When a (100) slab of NiFe (C2/m) (slab thickness = 4.1 Å) is calculated with r²SCAN, the workfunction is 4.92 eV. When a Ta_Hf center in C15 HfZn2 (6.25% Ta doping) is calculated with r²SCAN, the density of states within about 0.4 eV of the Fermi energy is 0.856 states/eV per atom. When a Bi_Se center (next to 4 Cd) in ZnCd2Se2Te (P3m1) (12.5% Bi doping) is calculated with RPBE (remark: doubtful: the moment doesn't fit the electron count, so bands are partly filled on this k-mesh), the total spin magnetic moment of the cell is 0.767 μB and the largest atomic spin magnetic moment is 0.167 μB. When a neutral Bi-on-Sb antisite in In3SbBi2 (P3m1) (24-atom cell) is calculated with GGA-PBEsol (remark: doubtful), the density of states within about 0.4 eV of the Fermi energy is 0.105 states/eV per atom. We ran HSE06@PBE on a (001) slab of NaBiF6 (Fm-3m) (slab thickness = 4.3 Å) and found that its ionization potential is 11.66 eV. When a (001) surface slab of TiO2 (slab thickness of about 9 Å) is calculated with GGA-PBEsol, the ionization potential is 6.65 eV. When LiMg3Ag4 (Im-3m) is calculated with PET-OMat-S (machine-learned potential), the V/N is 18.0 Å^3/atom. We ran PET-OMat-S (machine-learned potential) on L10 NiPd (remark: doubtful: the cell and its end members may not have kept one structure) and found that its ΔH_mix from the Fm-3m end members Ni and Pd is 23.37 meV per atom. We ran GGA-PBEsol on a S_N center (site 1 of 4) in Hf2Ti3CN4 (R3m) (25% S doping) and found that its unit-cell parameter a is 3.133 angstrom, its c is 40.05 angstrom, its mean dopant–neighbour distance over the 6 closest atoms is 2.580 angstrom and its atomic volume change ΔΩ/Ω_0 is 10.43 %. As measured, bulk AgCl (Fm-3m) has a smallest direct gap of 5.15 eV (single crystal, direct transition at zone centre). When a (110) slab of rock-salt AgCl (Fm-3m) (slab thickness = 15.4 Å) is calculated with r2SCAN+rVV10, the computed smallest valence-to-conduction band gap at the same k-point is 1.396 eV. When a sheet of GaTeCl (Pnnm) (1 layer) is calculated with PBE+D3, the E_vac − E_CBM is 4.16 eV. We ran PBE+D3(BJ) on a sheet of InGaS2 (R3m) (4 layers) (remark: doubtful) and found that its m_h* (harmonic average over directions) is 3.539 m_e. We ran PET-OMAD-S (machine-learned potential) on a (110) slab of half-Heusler YAuSn (F-43m) (slab thickness = 4.7 Å) and found that its surface energy γ is 1.22 J/m^2. When a C_i^{0} center in TiHfNbC3 (P3m1) (pure-element reservoirs, 24-atom supercell) is calculated with GGA-PBEsol, the defect formation enthalpy ΔH_f is 4.20 eV. We ran LAK on GaIn2P2As (Cm) (remark: doubtful: it includes the strain energy of another functional's geometry) and found that its E_f is -0.45 eV atom⁻¹. When Sr3CaZn2N4 (Amm2) is calculated with r²SCAN (remark: doubtful), the m_h* (harmonic average over directions) is 0.823 m_e.